molybdenum diarsenide in Cmc2₁
functional: LDA
near-Fermi-level density of states (DOS, window half-width ≈ 0.4 eV): 0.273 states/eV per atom

LaY₂InO in P4/mmm, neutral O self-interstitial, 30-atom supercell
functional: GGA-PBEsol
near-Fermi-level density of states (DOS, window half-width ≈ 0.4 eV): 0.597 states/eV per atom

Zr₃GeN in Cmcm, Sc dopant on a Zr site (14-fold site), 1/18 substitution
functional: HISS
near-Fermi-level density of states (DOS, window half-width ≈ 0.4 eV): 0.356 states/eV per atom

AsP in R-3m, Te dopant on a P site, 1/26 substitution
functional: r2SCAN+rVV10
near-Fermi-level density of states (DOS, window half-width ≈ 0.4 eV): 0.212 states/eV per atom

LaMoO4 in C2/c
functional: GGA-PBEsol
near-Fermi-level density of states (DOS, window half-width ≈ 0.4 eV): 0.362 states/eV per atom
degree of spin polarisation around E_F: 62.72 %
largest local magnetic moment (spin contribution): 0.487 μ_B

L13 Pt₃Cu
functional: HSE
near-Fermi-level density of states (DOS, window half-width ≈ 0.4 eV): 0.607 states/eV per atom

LaPtIn₃ in I4mm
functional: r²SCAN
near-Fermi-level density of states (DOS, window half-width ≈ 0.4 eV): 0.434 states/eV per atom

WZn₆ in Fm-3m, neutral W vacancy, 28-atom supercell
functional: HSE
near-Fermi-level density of states (DOS, window half-width ≈ 0.4 eV): 0.233 states/eV per atom